DFT results

We ran r2SCAN on an O atom (bonded to 1 In, 1 Ga and 2 Zn; to 1 In and 3 Zn without the defect; 2.73 Å from the defect) at interstitial H (charge -1; as H on metal; nearest metals Zn at 1.6 Å, Zn at 1.8 Å, Ga at 3.0 Å, Zn at 3.4 Å and Zn at 3.4 Å) in amorphous InGaZnO4 (cooled at 3 K/ps) (remark: not checked against measurements; a learned potential made the glass; usually not the lowest form at this charge; includes a lasting rearrangement of the glass; without the cell's charged background, about 0.2 eV higher per unit of positive charge; with the core hole its sign may differ) and found that its initial-state oxygen 1s core-electron binding energy minus its mean value in the film without defects is -0.21 eV and its defect-induced initial-state shift in the O 1s binding energy of the same atom is -0.01 eV.